Formula  Space group  Case  Theory  Remark  Result
Co2HfGa  P4/mmm  -1.5% biaxial strain in the (001) plane  MACE-MPA-0 (machine-learned potential)  -  lowest optical phonon frequency at Γ (imaginary shown as negative) 104.7 cm⁻¹
InGaAsBi  I2$_{1}$2$_{1}$2$_{1}$  -  DFT (PBEsol)  metallic, and in good metals electrons carry most of the heat; the lattice part leaves out scattering by electrons, so may be too high  lowest optical phonon frequency at Γ (imaginary shown as negative) 34.77 cm⁻¹; direction-averaged lattice contribution to the thermal conductivity at 300 K 3.531 W/m-K; average lattice thermal conductivity of the isotopically pure crystal at 300 K 3.535 W/m-K
Cd3ZnSe3Te  Pm  -  PET-OMat-S (machine-learned potential)  -  lowest optical phonon frequency at Γ (imaginary shown as negative) 34.62 cm⁻¹
RhIr$_{2}$Fe  I-4m2  -  PET-OMat-S (machine-learned potential)  -  lowest optical phonon frequency at Γ (imaginary shown as negative) 134.2 cm⁻¹
high-pressure clinoenstatite (MgSiO$_{3}$)  C2/c  -2.25% biaxial (001) strain at constant perpendicular cell length  PET-OMat-S (machine-learned potential)  -  lowest optical phonon frequency at Γ (imaginary shown as negative) 165.9 cm⁻¹
ordered AlAs$_{0.5}$Sb$_{0.5}$  I-42d  +1.2% (001) biaxial strain  DFT (PBEsol)  -  lowest optical phonon frequency at Γ (imaginary shown as negative) 74.04 cm⁻¹; direction-averaged lattice contribution to the thermal conductivity at 300 K 29.15 W/m-K; κ$_{lat}$ ⊥ c at 300 K 29.91 W/m-K; κ$_{ph}$ ∥ c at 300 K 27.62 W/m-K; average lattice thermal conductivity of the isotopically pure crystal at 300 K 29.58 W/m-K
ordered W$_{1.5}$Mo$_{0.5}$Ru  Cmmm  -  HISS  -  lowest optical phonon frequency at Γ (imaginary shown as negative) -73.47 cm⁻¹
FePdRhGe  F-43m  -  HISS  doubtful: the run may have ended in a false, metastable or unconverged electronic or spin state  lowest optical phonon frequency at Γ (imaginary shown as negative) -296.4 cm⁻¹
Au$_{2}$CuY  I4/mmm  -  DFT (PBEsol)  -  lowest optical phonon frequency at Γ (imaginary shown as negative) 70.07 cm⁻¹
Rh$_{3}$Zr  Pm-3m  at the lattice parameters of TiRh$_{3}$  vdW-DF3-opt2  -  lowest optical phonon frequency at Γ (imaginary shown as negative) 186.7 cm⁻¹
Fe2O3  R-3c  -  HSE06 hybrid DFT  doubtful: the run may have ended in a false, metastable or unconverged electronic or spin state  lowest optical phonon frequency at Γ (imaginary shown as negative) 261.4 cm⁻¹
Ga$_{3}$InTe$_{2}$Se$_{2}$  R3m  -  rVV10  -  lowest optical phonon frequency at Γ (imaginary shown as negative) 19.53 cm⁻¹
Sn$_{3}$Cd$_{2}$O$_{8}$  C2/m  -  SevenNet-0 (machine-learned potential)  -  lowest optical phonon frequency at Γ (imaginary shown as negative) 84.66 cm⁻¹
Ir$_{4}$YCa  F-43m  -  PET-OMat-S (machine-learned potential)  -  lowest optical phonon frequency at Γ (imaginary shown as negative) 57.48 cm⁻¹
GaIn$_{5}$Se$_{3}$S$_{3}$  P3m1  -  r2SCAN+D3(BJ)  -  lowest optical phonon frequency at Γ (imaginary shown as negative) 15.54 cm⁻¹
Zn$_{2}$Hg$_{2}$MgS$_{5}$  Imm2  -  r2SCAN meta-GGA  -  lowest optical phonon frequency at Γ (imaginary shown as negative) 12.51 cm⁻¹